First-principles data

## MoO2(acac)2/(CH3)2NNH2 thermal ALD process for Mo on Mo(110), doses: 10 Pa for 2 s then 100 Pa for 10 s, with 5 s purges, acac: acetylacetonate
a mean-field microkinetic model on r²SCAN+rVV10//rev-vdW-DF2 (worse than guessing on published processes) results
remark: this model missed its lab check; the model has no sink for the precursor's carbon, so any that stays limits growth; no growth of Mo, with solid C favoured; that may be false, as this functional puts deposition too far uphill; not yet steady
net per-cycle Mo growth at 100 °C: 0.00 atoms/nm²

## thermal ALD cycle MoOCl4 → purge → SiH2I2 → purge for Mo3Si on the Si-terminated (110) surface of Mo3Si, doses: 10 Pa for 2 s then 100 Pa for 10 s, with 5 s purges
a mean-field microkinetic model on RPBE//rev-vdW-DF2 (worse than guessing on published processes) results
remark: this model missed its lab check; some by-products' volatility is assumed; saturation is unsure, as dense layers rebuild the surface; etching; that may be false, as this functional puts deposition too far uphill; the amount may depend on the film's assumed reach; etching may be this functional's error
net per-cycle Mo growth at 300 °C: -11 atoms/nm²
net per-cycle Si growth at 300 °C: -3.8 atoms/nm²
net per-cycle Mo growth at 400 °C: -11 atoms/nm²
net per-cycle Si growth at 400 °C: -3.8 atoms/nm²